We ran r2SCAN+rVV10 on ReOCl₄ (space group I4, tetragonal) and found that its incompressibility is 12 GPa.
When TlGeTe3 (space group R-3) is calculated with r2SCAN+rVV10, the incompressibility is 25 GPa.